compound	system	method	remark	result
4 atomic planes of cubic (rock-salt) ZrN(001) sandwiched between two fcc Rh(111) electrodes	bottom-up layer order, 5:3:5 surface meshes in the common cell, largest strain 1.6%, in-plane misorientation of close-packed rows 14° between layers 1 and 2 and 14° between layers 2 and 3, crystal axes of the two leads aligned	PBEsol + Landauer transport	the same calculation in r2SCAN missed its lab check on sharp joins of pure metals; an idealized interface	AR 14.9 fΩ m²; mean electron reflectivity 97.0 %; specific Landauer conductance (per unit area) 0.06495 ×10¹⁵ S/m²
W-rich antiphase boundary on (0 0 1) with displacement vector 1/3[0 0 -1] in C11b WSi2	-	r2SCAN + Landauer transport	this method missed its lab check on pure metals' clean boundaries; sensitive to the cell, as the crystal has few channels	AR 13.7 fΩ m²; mean electron reflectivity 65.1 %; specific Landauer conductance (per unit area) 0.04749 ×10¹⁵ S/m²
the fcc Cu(111) / 3 atomic planes of Ta-terminated rock-salt TaN(111) / hcp Ru(0001) junction	listed from the bottom up, matched at 13:9:12 surface cells, strained by up to 1.4%, each crystal's close-packed rows turned from the last one's by 14° then 30°	LAK + Landauer transport	the same calculation in r2SCAN missed its lab check on sharp joins of pure metals; an idealized interface	AR 1.21 fΩ m²; mean electron reflection probability for incidence from the lower Cu 53.7 %; mean probability of electron backscattering into the upper Ru for incidence from that side 70.4 %; specific Landauer conductance (per unit area) 0.5145 ×10¹⁵ S/m²
the (20-25)[1-210] symmetric tilt grain boundary in hcp Zr	-	PBEsol + Landauer transport	the same calculation in r2SCAN missed its lab check; may depend on the cell's size	AR 1.91 fΩ m²; mean electron reflectivity 53.5 %; specific Landauer conductance (per unit area) 0.2797 ×10¹⁵ S/m²
the Σ5 (210)[001] symmetric tilt grain boundary in rock-salt TiN	-	r2SCAN + Landauer transport	this method missed its lab check on pure metals' clean boundaries; may not be converged	AR 1.80 fΩ m²; mean electron reflectivity 68.8 %; specific Landauer conductance (per unit area) 0.3816 ×10¹⁵ S/m²
Σ51 (1 1 10)[1-10] symmetric tilt grain boundary in bcc Nb	-	LAK + Landauer transport	the same calculation in r2SCAN missed its lab check	AR 0.558 fΩ m²; mean electron reflectivity 51.5 %; specific Landauer conductance (per unit area) 0.9242 ×10¹⁵ S/m²
Σ93 (825)[11-2] symmetric tilt grain boundary in fcc Ir	-	PBEsol with spin–orbit coupling + Landauer transport	the same calculation in r2SCAN missed its lab check	AR 0.672 fΩ m²; mean electron reflectivity 56.4 %; specific Landauer conductance (per unit area) 0.8402 ×10¹⁵ S/m²
[11̄0] symmetric tilt grain boundary Σ9(114) in fcc copper	-	r2SCAN + Landauer transport	this method missed its lab check; a lower structure may exist	AR 0.118 fΩ m²; mean electron reflectivity 11.8 %; specific Landauer conductance (per unit area) 0.9992 ×10¹⁵ S/m²